Nd$_{2}$O$_{5}$C [Cmcm, no. 63]
functional: r2SCAN
electron density of states mass: 1.7 m_e
effective density of conduction states at 300 K: 5.8e+19 per cm³
distance to the next conduction band: 0.00 eV
hole mass: 1.9 m_e
hole density of states mass: 3.1 m_e
effective density of valence states at 300 K: 1.4e+20 per cm³

Rb$_{3}$SrB$_{2}$O$_{6}$ [P-3m1, no. 164]
functional: r2SCAN
reflectance (450 nm): 5 %
reflectance (550 nm): 4 %
reflectance (633 nm): 3 %
reflectance (650 nm): 2 %

CdZnTe2 [I-42d]
functional: r2SCAN+rVV10 shifted to the HSE06 gap
refractive index at long wavelengths: 2.71
electronic permittivity: 7.36
refractive index at 589 nm: 3.07
birefringence at long wavelengths: 0.019
birefringence at 589 nm: 0.029
onset of direct absorption at 1 per μm: 1.93 eV

InPtScLi [F-43m, no. 216]
functional: r2SCAN
electrons per atom (filled shells, In 5p): 2.8
band centre from the Fermi level (filled shells, In 5p): -2.37 eV

AlNi$_{8}$Ge$_{2}$ [C2/m, no. 12]
functional: r2SCAN
mean Bader charge (Ni): -0.29 e
mean Bader charge (Al): 1.95 e
mean Bader charge (Ge): 0.17 e

Ta$_{3}$Pr$_{2}$O$_{8}$Se$_{2}$ [Pnnm, no. 58]
functional: r2SCAN
electron density of states mass: 8.4 m_e
effective density of conduction states at 300 K: 6.1e+20 per cm³
distance to the next conduction band: 0.00 eV
hole mass: 47 m_e
hole density of states mass: 17 m_e
effective density of valence states at 300 K: 1.8e+21 per cm³

Pd$_{5}$Ba$_{2}$P$_{4}$ [Fmmm, no. 69]
functional: r2SCAN
field gradient Vzz (Ba): 9.96 ×10²¹ V/m²
field gradient's asymmetry (Ba): 0.55
quadrupole coupling size (Ba): 56.8 MHz
highest NQR line (Ba): 29.8 MHz
field gradient Vzz (P): 1.57 ×10²¹ V/m²
field gradient's asymmetry (P): 0.45

C$_{13}$H$_{9}$ClN$_{4}$OS [P-1, no. 2]
functional: r2SCAN+rVV10 shifted to the HSE06 gap
refractive index at 589 nm (at 18° from b): 1.76
refractive index at 589 nm (at 34° from a): 1.94
refractive index at 589 nm (at 44° from c): 2.11